DFT results

Within one-shot HSE06 on r2SCAN+rVV10 orbitals and geometries, a t-HfO2 (101) slab in vacuum (P42/nmc, 8 cation layers) (planes indexed using lattice constants 3.6, 3.6, 5.2 Å, after adsorption of 4 H2O on each face of the 45 Å² cell) (remark: not checked against measurements; it may have no barrier to the lower form; sensitive to the arrangement of H; only metastable; the k-mesh can miss a band edge) is found to have a two-surface average ionization energy (IE) of 6.44 eV, an electron affinity averaged over both surfaces of 0.97 eV and a computed Eg (counting any surface states) of 5.47 eV.